Within hybrid DFT (HSE06), Sb_Te in free-standing monolayer 2H-MoTe$_2$ (remark: such sites, shapes and spins missed their lab check) is found to have a minimum Sb–Mo distance for defect charge +1 of 2.77 Å, a Bader charge on Sb (q = +1) of 0.01 e, a N_↑ − N_↓ (q = 0) of 1 Bohr magnetons, a minimum Sb–Mo distance for defect charge 0 of 2.75 Å, a Bader charge on Sb (q = 0) of -0.06 e and a N_↑ − N_↓ (q = -1) of 0.0 Bohr magnetons.